Calculated properties

Task: estimate the r2SCAN molecular dynamics result for the recoil ejection of S from the surface of reconstructed m-HfO$_{2}$(001) with S_O substitutions at 0.9 nm⁻², introduced after reconstruction of the bare surface (8.566 eV S recoil perpendicular to and away from the surface, outermost site, 3 S–Hf surface bonds, cell area 1.06 nm², 0 K, one run).
Answer: increase in potential energy at t = 7.62 fs 0.78 eV, increase in potential energy at t = 15.91 fs 2.55 eV, increase in potential energy at t = 23.9 fs 4.19 eV, increase in potential energy at t = 35.81 fs 5.95 eV, increase in potential energy at t = 51.76 fs 6.91 eV and increase in potential energy at t = 69.76 fs 7.35 eV